Calculated properties

When BaW6Br3Cl11 (R3) (temperature: 900, phases: crystal) is calculated with r2SCAN, the volume of the crystal at 900 K from ab initio molecular dynamics is 33.94 Å³/atom.